Within HSE06, Al2BeO4 in Pnma (remark: with a line 89% as strong at 525 cm⁻¹) is found to have a strongest infrared line in HSE06 of 498 cm⁻¹.

Within HSE06, Bi4Ge5BO17F in P1 (remark: with a line 94% as strong at 773 cm⁻¹) is found to have a strongest infrared line in HSE06 of 1068 cm⁻¹.